DFT results

α-quartz SiO$_2$, germanium substitutional on silicon neighboring an oxygen vacancy, charge +2
functional: r2SCAN meta-GGA
Bader charge of one Si atom 3.3 Å from the defect center: 3.26 e
Bader charge of one O atom 3.5 Å from the defect center: -1.36 e
Bader charge of one Si atom 3.8 Å from the defect center: 3.25 e
Bader charge of one O atom 4.2 Å from the defect center: -1.67 e
Bader charge of one Si atom 4.3 Å from the defect center: 3.25 e
Bader charge of one O atom 4.8 Å from the defect center: -1.62 e

SiC [No. 216]
functional: r2SCAN meta-GGA
Bader charge of Si (on the site beside 4 C): 2.75 e
Bader charge of C (on the site beside 4 Si): -2.75 e

(100)-oriented Si$_{0.5}$Ge$_{0.5}$ in the 2×1 dimer reconstruction with one chemisorbed H at every dimer atom, surface Si atom (bonded to Si and Ge, and to 2 F of the adsorbate; 0.6 Å below the adsorbate-free surface's top heavy atom) beside reacted ClF3 (split into Cl (on Si) and 3 × F (on Si)), coverage 0.82 per nm²
functional: r2SCAN on r2SCAN+rVV10 geometries
remark: one random arrangement of the alloy; other products may be lower
ground-state partial charge on Si from Bader analysis: 1.68 e
QTAIM charge of Si in the presence of the core hole, including the hole's charge: 1.19 e

OH- and H-passivated Si(100)-2×1 (one of each per dimer, OH lining one side of the row and H the other), surface Si atom (bonded to O and 2 Si, and to N of the adsorbate; 1.4 Å below the adsorbate-free surface's top heavy atom) beside reacted Sn(NMe2)4 (split into C6H19N3Sn (with H from the slab, on Si) and C2H6N (on Si)), coverage 0.85 per nm²
functional: r2SCAN on r2SCAN+rVV10 geometries
remark: other products may be lower
ground-state partial charge on Si from Bader analysis: 1.52 e
QTAIM charge of Si in the presence of the core hole, including the hole's charge: 0.78 e

bare NiSi(010), in the setting Pnma, whose b is the shortest axis, Si atom (bonded to 3 N, and to Ni of the surface) of intact adsorbed SiH(NMe2)3, coverage 0.89 per nm²
functional: r2SCAN on r2SCAN+rVV10 geometries
remark: the thin slab distorts; the surface is metastable, as it has a lower form; at best metastable, as a reacted form is lower
ground-state partial charge on Si from Bader analysis: 2.58 e
QTAIM charge of Si in the presence of the core hole, including the hole's charge: 2.01 e
increase in the adsorbate's Bader electron population with the core hole (an overestimate of the charge transfer): 1.06

bare Rh(111) surface, Si atom (in ISi; bonded to I, and to 3 Rh of the surface) of reacted SiI4 (split into ISi (on Rh) and 3 × I (on Rh)), coverage 1.01 per nm²
functional: r2SCAN on r2SCAN+rVV10 geometries
remark: other products may be lower
ground-state partial charge on Si from Bader analysis: 1.38 e
QTAIM charge of Si in the presence of the core hole, including the hole's charge: 0.22 e
increase in the adsorbate's Bader electron population with the core hole (an overestimate of the charge transfer): 1.79

GaN(0001), with OH on three in four of the top Ga atoms and H2O on the rest, Si atom (in C3H9Si; bonded to 3 C, and to O of the surface) of the adsorbed product of the step O-H* + SiMe3(NMe2) → O-SiMe3* + HNMe2, coverage 0.95 per nm²
functional: r2SCAN on r2SCAN+rVV10 geometries
remark: the slab has an unscreened polarization field; the surface is metastable, as it has a lower form; the product may have lower forms
ground-state partial charge on Si from Bader analysis: 2.92 e
QTAIM charge of Si in the presence of the core hole, including the hole's charge: 2.27 e
increase in the adsorbate's Bader electron population with the core hole (an overestimate of the charge transfer): 0.24

Si$_3$N$_4$ (amorphous, 4.3 NH$_2$ + 4.3 NH per nm²), surface Si atom (bonded to 3 N, and to O of the adsorbate; 2.3 Å below the adsorbate-free surface's top heavy atom) beside reacted benzaldehyde (inserted into a surface Si-N bond), coverage 0.86 per nm²
functional: r2SCAN on r2SCAN+rVV10 geometries
remark: one small patch, and a learned potential made the glass; the surface is metastable, as it has a lower form; other products may be lower
ground-state partial charge on Si from Bader analysis: 3.12 e
QTAIM charge of Si in the presence of the core hole, including the hole's charge: 3.19 e

a-HfO$_2$ functionalized with OH at 6.7 groups/nm², Si atom (bonded to 3 H and N) of intact adsorbed SiH3(NiPr2), coverage 0.84 per nm²
functional: r2SCAN on r2SCAN+rVV10 geometries
remark: one small patch, and a learned potential made the glass
ground-state partial charge on Si from Bader analysis: 2.74 e
QTAIM charge of Si in the presence of the core hole, including the hole's charge: 2.09 e
increase in the adsorbate's Bader electron population with the core hole (an overestimate of the charge transfer): 0.14

adsorbate-free cubic-phase TaN(100) with structural distortion, Si atom (bonded to 2 C and 2 N, and to N of the surface) of intact adsorbed SiMe2(NMe2)2, coverage 0.65 per nm²
functional: r2SCAN on r2SCAN+rVV10 geometries
remark: the thin slab distorts; the surface is metastable, as it has a lower form; partly dissociated, with a bond stretched by over 18%
ground-state partial charge on Si from Bader analysis: 2.84 e
QTAIM charge of Si in the presence of the core hole, including the hole's charge: 2.12 e
increase in the adsorbate's Bader electron population with the core hole (an overestimate of the charge transfer): 0.72

bare TiSi$_2$ (001) substrate (C54 phase), Si atom (bonded to 2 H and 2 Cl, and to Ti and 2 Si of the surface) of intact adsorbed SiH2Cl2, coverage 0.64 per nm²
functional: r2SCAN on r2SCAN+rVV10 geometries
remark: the thin slab distorts; the surface is metastable, as it has a lower form; at best metastable, as a reacted form is lower
ground-state partial charge on Si from Bader analysis: 1.90 e
QTAIM charge of Si in the presence of the core hole, including the hole's charge: 0.93 e
increase in the adsorbate's Bader electron population with the core hole (an overestimate of the charge transfer): 1.05

WC [No. 187], interstitial silicon (Si$_{i}$) diffusion
functional: r2SCAN meta-GGA
q$_{Bader}$(Si) at the transition state: 1.02 e
μ(Si) at the transition state: 0.0 Bohr magnetons
V$_{rel}$ (saddle point): 13.5 Å3
shortest Si-C interatomic distance at the saddle point: 1.95 angstrom
shortest Si-W interatomic distance at the saddle point: 2.23 angstrom